First-principles data

Formula, Symmetry, Case, Method, Remark, Result
C1 Ge1 Si1 Sn1, "P3m1, No. 156", -, DFT (PBEsol), -, density of states within about 0.2 eV of the Fermi level 0.075 states/eV per atom
MoSi2C3, Imm2, -1.5% uniaxial strain along [100], DFT (r2SCAN), -, density of states within about 0.2 eV of the Fermi level 0.337 states/eV per atom
Cu1 Ga4 Ru1, "Pmmm, No. 47", "+1.5% biaxial strain parallel to (001), zero out-of-plane strain", PBE+rVV10L, -, density of states within about 0.2 eV of the Fermi level 0.366 states/eV per atom
C2 Si3 Sn1, "P3m1, No. 156", -1.2% biaxial strain parallel to (0001), DFT (r2SCAN), -, "density of states within about 0.2 eV of the Fermi level 0.078 states/eV per atom; energy relative to the unstrained cell 3.379 meV/atom; mean in-plane stress, positive in tension -2.830 GPa"
ZrMoN2, P-3m1, -, DFT (PBE), -, density of states within about 0.2 eV of the Fermi level 0.336 states/eV per atom; mean Fermi velocity 3.483 10⁵ m/s; shear modulus (Hill average) 177.5 GPa; Young's modulus (Hill average) 439.4 GPa; elastic constant C11 444.0 GPa; elastic constant C12 160.2 GPa
Bi2 Ga3 Sb1, "P3m1, No. 156", -, DFT (PBEsol), doubtful, density of states within about 0.2 eV of the Fermi level 0.062 states/eV per atom
Al1 As1 Nb6, "Pm-3, No. 200", at the lattice parameters of Nb6AlSb, optB88-vdW, -, density of states within about 0.2 eV of the Fermi level 1.262 states/eV per atom
As1 Cl1 Fe2, -, "2D sheet, uniaxial ε = +1.6% along the shortest lattice translation", DFT (PBEsol), -, "density of states within about 0.2 eV of the Fermi level 0.471 states/eV per atom; spin polarisation near the Fermi level 38.67 %; largest spin moment on one atom 2.356 μB; energy relative to the unstrained cell -0.324 meV/atom; uniaxial stress, positive in tension -0.181 N/m"
S6 Ta2 W1, "Cm, No. 8", +2% biaxial strain parallel to (001), PBE+D3(BJ), -, "density of states within about 0.2 eV of the Fermi level 0.543 states/eV per atom; energy relative to the unstrained cell 11.66 meV/atom; mean in-plane stress, positive in tension 5.125 GPa"
Ir3 Ru7, "P3m1, No. 156", "+1.12% shear, axes [11-20] and [1-100]", DFT (PBEsol), -, density of states within about 0.2 eV of the Fermi level 0.798 states/eV per atom; energy relative to the unstrained cell 1.226 meV/atom; shear stress 2.540 GPa
Co2 S1 Se1, "P4mm, No. 99", at the lattice parameters of Fe2SSe, DFT (LDA), -, density of states within about 0.2 eV of the Fermi level 1.150 states/eV per atom; mean Fermi velocity 2.254 10⁵ m/s; spin polarisation near the Fermi level 15.20 %; largest spin moment on one atom 0.148 μB
C1 N1 Zr2, "P4/mmm, No. 123", -, DFT (LDA), -, density of states within about 0.2 eV of the Fermi level 0.247 states/eV per atom; mean Fermi velocity 8.069 10⁵ m/s